{"compound": "Sn3Ge5", "space_group": "P-4m2", "system": "Sb_Ge defect (next to 2 Ge and 2 Sn), 1 in 20", "method": "DFT-LDA", "density of states within about 0.4 eV of the Fermi energy [states/eV per atom]": 0.133}
{"compound": "Ba2Ru2AsP", "space_group": "Imma", "method": "DFT (r2SCAN)", "density of states within about 0.4 eV of the Fermi energy [states/eV per atom]": 0.585, "Voigt–Reuss–Hill shear modulus [GPa]": 19.20, "Hill-averaged Young's modulus [GPa]": 48.78, "enthalpy of mixing ΔH_mix from the P4/nmm end members BaRuP and BaRuAs [meV atom⁻¹]": 1.464, "Hill-averaged Poisson ratio": 0.270, "isotropic aggregate V_P [km s⁻¹]": 3.274}
{"compound": "B2 YRh", "space_group": "Pm-3m", "method": "PBEsol+U+SOC", "density of states within about 0.4 eV of the Fermi energy [states/eV per atom]": 0.476}
{"compound": "Rh4Ni", "space_group": "I4/mmm", "system": "neutral C_i defect, 25-atom cell", "method": "r2SCAN-L", "density of states within about 0.4 eV of the Fermi energy [states/eV per atom]": 1.397}
{"compound": "SrAgIn2", "space_group": "Cmcm", "system": "neutral Sr vacancy, 32-atom cell", "method": "hybrid DFT (HSE06)", "density of states within about 0.4 eV of the Fermi energy [states/eV per atom]": 0.348}
{"compound": "MgCd3HgO5", "space_group": "Cm", "method": "vdW-DF-C09", "density of states within about 0.4 eV of the Fermi energy [states/eV per atom]": 0.141}
{"compound": "Sc4Ir2PdZn", "space_group": "R-3m", "method": "HSE03", "density of states within about 0.4 eV of the Fermi energy [states/eV per atom]": 0.441}
{"compound": "Sc4GeCBi", "space_group": "P21/m", "system": "neutral Vac_C defect, 28-atom cell", "method": "rev-vdW-DF2", "density of states within about 0.4 eV of the Fermi energy [states/eV per atom]": 0.749}
{"compound": "Y2Ir3Ga", "space_group": "R-3m", "system": "neutral Vac_Y defect, 24-atom cell", "method": "DFT (PBEsol)", "remark": "doubtful: the average over energy may be far from the value at the Fermi level itself, and can even change the other way", "density of states within about 0.4 eV of the Fermi energy [states/eV per atom]": 0.696}
{"compound": "In6Al5GeP10Sb2", "space_group": "Cm", "system": "close pair", "method": "DFT (r2SCAN)", "density of states within about 0.4 eV of the Fermi energy [states/eV per atom]": 0.111}
{"compound": "D024 TiPt3", "system": "Ca_Pt defect (site 2 of 2), 1 in 24", "method": "DFT (r2SCAN)", "density of states within about 0.4 eV of the Fermi energy [states/eV per atom]": 0.540}
{"compound": "ZrTiN2", "space_group": "P4mm", "system": "C substituting for N (site 1 of 8), 6.25% C", "method": "DFT (PBEsol)", "density of states within about 0.4 eV of the Fermi energy [states/eV per atom]": 0.390}
{"compound": "CoNiGe4", "space_group": "Fmmm", "system": "Si substituting for Ge, 1 in 16", "method": "DFT (r2SCAN)", "density of states within about 0.4 eV of the Fermi energy [states/eV per atom]": 0.357}
{"compound": "CaScS2", "space_group": "R-3m", "system": "neutral Vac_Ca defect, 28-atom cell", "method": "HISS", "density of states within about 0.4 eV of the Fermi energy [states/eV per atom]": 0.310}
{"compound": "TiV3O6", "space_group": "R3m", "method": "hybrid DFT (HSE06)", "density of states within about 0.4 eV of the Fermi energy [states/eV per atom]": 0.321}
{"compound": "ZrTi3V8", "space_group": "P3m1", "system": "Ta_Ti defect (next to 1 Ti, 12 V and 3 Zr), 1 in 9", "method": "DFT (r2SCAN)", "density of states within about 0.4 eV of the Fermi energy [states/eV per atom]": 1.611}